Simulation summary

Task: estimate the DFT-r2SCAN result for Mn₃PtRh₂ in P3̄m1.
Answer: nearest-neighbour Mn–Rh distance 2.62 Å and nearest-neighbour Mn–Pt distance 2.65 Å

Q: What does r²SCAN+rVV10 give for AgAsBr₆Fr₂ in Fm3̄m?
A: The nearest-neighbour As–Br distance is 2.66 Å, the nearest-neighbour Ag–Br distance is 2.80 Å and the nearest-neighbour Fr–Br distance is 3.86 Å.

Task: estimate the DFT-r2SCAN result for Ac₂H₂STe in P3̄m1.
Answer: nearest-neighbour Ac–H distance 2.50 Å, nearest-neighbour Ac–S distance 3.15 Å and nearest-neighbour Ac–Te distance 3.40 Å

Q: What does r²SCAN+rVV10 give for FrS₈Y₅ in C2/m?
A: The nearest-neighbour Y–S distance is 2.65 Å and the nearest-neighbour Fr–S distance is 3.68 Å.

Q: What does DFT-r2SCAN give for Al₂Gd₃ in P4₂/mnm?
A: The nearest-neighbour spacing d(Al–Al) is 2.74 Å and the nearest-neighbour Gd–Al distance is 3.12 Å.

Task: estimate the r²SCAN+rVV10 result for Au₂BaGeSe₂Te₂ in C2.
Answer: nearest-neighbour Ge–Se distance 2.39 Å, nearest-neighbour Au–Se distance 2.48 Å, nearest-neighbour Au–Te distance 2.60 Å and nearest-neighbour Ba–Se distance 3.43 Å

Q: What does r²SCAN+rVV10 give for KLaS₄U in Imma?
A: The nearest-neighbour U–S distance is 2.69 Å, the nearest-neighbour La–S distance is 2.89 Å and the nearest-neighbour K–S distance is 2.98 Å.

Q: What does DFT-r2SCAN give for Ag₂Au₈Nb in C2/m?
A: The nearest-neighbour spacing d(Au–Au) is 2.86 Å, the nearest-neighbour Nb–Au distance is 2.87 Å and the nearest-neighbour Ag–Au distance is 2.88 Å.

Q: What does r²SCAN+rVV10 give for Bi₂CeRb₃Se₆ in C2/m?
A: The nearest-neighbour Bi–Se distance is 2.97 Å, the nearest-neighbour Ce–Se distance is 3.00 Å and the nearest-neighbour Rb–Se distance is 3.40 Å.

Q: What does DFT-r2SCAN give for YNiZn4 in P-6m2?
A: The nearest-neighbour spacing d(Zn–Zn) is 2.51 Å, the nearest-neighbour Ni–Zn distance is 2.53 Å and the nearest-neighbour Y–Ni distance is 2.96 Å.

Task: estimate the DFT-r2SCAN result for IrMgP in P2₁/c.
Answer: nearest-neighbour Ir–P distance 2.28 Å and nearest-neighbour Mg–Ir distance 2.77 Å

Q: What does DFT-r2SCAN give for RhRu₂Y₃ in P4/mmm?
A: The nearest-neighbour Y–Ru distance is 2.92 Å and the nearest-neighbour Y–Rh distance is 2.96 Å.

Task: estimate the DFT-r2SCAN result for Y3Co6Sn5 in Immm.
Answer: nearest-neighbour spacing d(Co–Co) 2.52 Å, nearest-neighbour Co–Sn distance 2.58 Å and nearest-neighbour Y–Co distance 3.01 Å

Q: What does DFT-r2SCAN give for RhSiTa in Pnma?
A: The nearest-neighbour Rh–Si distance is 2.39 Å and the nearest-neighbour Ta–Si distance is 2.66 Å.

Task: estimate the DFT-r2SCAN result for Al₂Pd₃Pt₃ in Pmmm.
Answer: nearest-neighbour spacing d(Pd–Pd) 2.73 Å, nearest-neighbour Pt–Al distance 2.73 Å and nearest-neighbour Pd–Pt distance 2.74 Å

Task: estimate the r²SCAN+rVV10 result for Cl₂IYb in C2/m.
Answer: nearest-neighbour Yb–Cl distance 2.59 Å and nearest-neighbour Yb–I distance 3.04 Å

Q: What does DFT-r2SCAN give for V2RuGa in F-43m?
A: The nearest-neighbour V–Ga distance is 2.61 Å, the nearest-neighbour V–Ru distance is 2.61 Å and the nearest-neighbour spacing d(V–V) is 2.61 Å.

Task: estimate the DFT-r2SCAN result for CaIn₃MgRh in Pmma.
Answer: nearest-neighbour Mg–Rh distance 2.65 Å, nearest-neighbour Rh–In distance 2.77 Å and nearest-neighbour Ca–Rh distance 3.05 Å

Task: estimate the DFT-r2SCAN result for AuCa₂Ge₂Si in Fmmm.
Answer: nearest-neighbour Ge–Si distance 2.37 Å, nearest-neighbour Au–Si distance 2.38 Å, nearest-neighbour Ca–Au distance 3.23 Å and nearest-neighbour Ca–Ge distance 3.23 Å

Q: What does r²SCAN+U give for CaFeO₆Pu in P3̄1c?
A: The nearest-neighbour Pu–O distance is 2.00 Å, the nearest-neighbour Fe–O distance is 2.03 Å and the nearest-neighbour Ca–O distance is 2.38 Å.

Task: estimate the r²SCAN+U result for Cl₆KMgNp in P3̄1c.
Answer: nearest-neighbour Mg–Cl distance 2.52 Å, nearest-neighbour Np–Cl distance 2.76 Å and nearest-neighbour K–Cl distance 3.15 Å

Q: What does DFT-r2SCAN give for Cs₂F₈U in Imm2?
A: The nearest-neighbour U–F distance is 2.10 Å and the nearest-neighbour Cs–F distance is 2.89 Å.

Q: What does DFT-r2SCAN give for CrKO₅P₂S₂ in C2?
A: The nearest-neighbour P–O distance is 1.51 Å, the nearest-neighbour Cr–O distance is 1.98 Å, the nearest-neighbour P–S distance is 2.02 Å and the nearest-neighbour K–O distance is 2.75 Å.

Task: estimate the r²SCAN+U result for Ba2CuTeO6 in I4/mmm.
Answer: nearest-neighbour Te–O distance 1.91 Å, nearest-neighbour Cu–O distance 2.00 Å and nearest-neighbour Ba–O distance 2.81 Å

Task: estimate the r²SCAN+rVV10 result for Cs2Rb3InCl6 in C2/m.
Answer: nearest-neighbour Rb–Cl distance 3.23 Å, nearest-neighbour In–Cl distance 3.26 Å and nearest-neighbour Cs–Cl distance 3.38 Å

Task: estimate the r²SCAN+rVV10 result for C₁₂H₁₂Br₄CuN₂ in P1̄.
Answer: nearest-neighbour H–C distance 1.08 Å, nearest-neighbour N–C distance 1.33 Å, nearest-neighbour spacing d(C–C) 1.38 Å, nearest-neighbour C–Br distance 1.90 Å, nearest-neighbour N–Cu distance 1.96 Å and nearest-neighbour Cu–Br distance 2.43 Å

Q: What does DFT-r2SCAN give for La₃Y₂ in R3̄m?
A: The nearest-neighbour La–Y distance is 3.68 Å.

Task: estimate the DFT-r2SCAN result for Sr2Mg2Zn15 in R-3m.
Answer: nearest-neighbour spacing d(Zn–Zn) 2.62 Å, nearest-neighbour spacing d(Mg–Mg) 2.78 Å and nearest-neighbour Sr–Mg distance 3.21 Å

Task: estimate the DFT-r2SCAN result for CsLaO₄Si in P2₁/m.
Answer: nearest-neighbour Si–O distance 1.62 Å, nearest-neighbour La–O distance 2.43 Å and nearest-neighbour Cs–O distance 3.10 Å

Task: estimate the DFT-r2SCAN result for Pt₉Ti₂V in P4/mmm.
Answer: nearest-neighbour Ti–Pt distance 2.74 Å, nearest-neighbour spacing d(Pt–Pt) 2.76 Å and nearest-neighbour V–Pt distance 2.77 Å

Task: estimate the r²SCAN+rVV10 result for C₂₄H₃₆N₂O₆ in P1̄.
Answer: nearest-neighbour H–O distance 0.98 Å, nearest-neighbour H–N distance 1.04 Å, nearest-neighbour C–H distance 1.08 Å, nearest-neighbour C–O distance 1.26 Å and nearest-neighbour spacing d(C–C) 1.34 Å

Task: estimate the r²SCAN+rVV10 result for C₁₆H₂₈N₆O₁₈P₄Zn₂ in P1̄.
Answer: nearest-neighbour Zn–O distance 1.95 Å